At the DFT (r2SCAN) level, an O atom (bonded to 2 In, 1 Ga and 1 Zn; 3.43 Å from the defect) at interstitial H (charge -1; as a hydroxyl; nearest metals Zn at 2.4 Å, Ga at 2.7 Å, In at 2.8 Å, In at 2.9 Å and Zn at 3.3 Å) in InGaZnO4 in the amorphous state (remark: such values missed their lab check; a learned potential made the glass; metals trap two of the electrons, and in HSE06 such forms are almost never as stable as charge +1; includes a lasting rearrangement of the glass) shows a C_Q (e²qQ/h) of ¹⁷O of 2.28 MHz and an EFG tensor asymmetry of 0.65.